DFT results

Ba2Ag3ZnIn4 (No. 115); r²SCAN; worst-axis resistivity scaling figure of merit ρ0 × λ 37.6 ×10⁻¹⁶ Ω m²
La2RhPt9 (Cmmm); r²SCAN; worst-axis resistivity scaling figure of merit ρ0 × λ 16.1 ×10⁻¹⁶ Ω m²
Zr5Ge2Te (No. 140); r²SCAN; worst-axis resistivity scaling figure of merit ρ0 × λ 29.7 ×10⁻¹⁶ Ω m²
Ti5Mo4Zn (P4/mmm); r²SCAN; worst-axis resistivity scaling figure of merit ρ0 × λ 15.0 ×10⁻¹⁶ Ω m²
ZrNbSb (No. 62); r²SCAN; worst-axis resistivity scaling figure of merit ρ0 × λ 29.2 ×10⁻¹⁶ Ω m²
V3GeN (No. 63); r²SCAN; worst-axis resistivity scaling figure of merit ρ0 × λ 13.2 ×10⁻¹⁶ Ω m²
VP3 (Imm2); r²SCAN; worst-axis resistivity scaling figure of merit ρ0 × λ 239 ×10⁻¹⁶ Ω m²
Ca2NiCu3Sn4 (No. 115); r²SCAN; worst-axis resistivity scaling figure of merit ρ0 × λ 26.6 ×10⁻¹⁶ Ω m²
CoIn6Sn2 (No. 189); r²SCAN; worst-axis resistivity scaling figure of merit ρ0 × λ 24.3 ×10⁻¹⁶ Ω m²
HfNbSe4 (No. 12); r2SCAN+rVV10; worst-axis resistivity scaling figure of merit ρ0 × λ 175 ×10⁻¹⁶ Ω m²
La2Pd3Ge5 (No. 72); r²SCAN; worst-axis resistivity scaling figure of merit ρ0 × λ 42.6 ×10⁻¹⁶ Ω m²
SrSc4S6 (No. 63); r²SCAN; worst-axis resistivity scaling figure of merit ρ0 × λ 189 ×10⁻¹⁶ Ω m²